First-principles data

Within r2SCAN+rVV10, a neutral Te atom on As's site in clean (001) surface of GaAs in the c(4×4)β structure (in-plane supercell area 1.28 nm²) (remark: this method missed its lab check; may include the trapping of the dopant's carrier) is found to have a segregation energy from the eighth atomic layer to the top atomic layer (negative if favourable) of -0.66 eV, a segregation energy from the eighth atomic layer to the second atomic layer (a fourfold site next to two anions) (negative if favourable) of -0.49 eV, a segregation energy from the eighth atomic layer to the second atomic layer (a threefold site next to one anion) (negative if favourable) of -1.08 eV, a segregation energy from the eighth atomic layer to the fourth atomic layer (negative if favourable) of -0.42 eV and a segregation energy from the eighth atomic layer to the sixth atomic layer (negative if favourable) of -0.14 eV.